Calculated properties

According to r²SCAN ΔSCF on r²SCAN+rVV10 geometries, a Te atom (bonded to 2 Si) of gaseous bis(trimethylsilyl)tellurium (Te(SiMe3)2) (one molecule in free space) (remark: its lab check passed, but lacked some of these elements; its calibration, in a metal, may not carry over) has a Te 3d5/2 binding energy (referenced to the vacuum level, calibrated to one measured line) of 578.44 eV. At the PBEsol ΔSCF on r²SCAN+rVV10 geometries level, a Te atom (bonded to 2 C) of gaseous diethyltellurium (TeEt2) (one molecule in free space) (remark: its lab check passed, but lacked some of these elements; its calibration, in a metal, may not carry over) shows a Te 3d5/2 binding energy (referenced to the vacuum level, calibrated to one measured line) of 579.15 eV.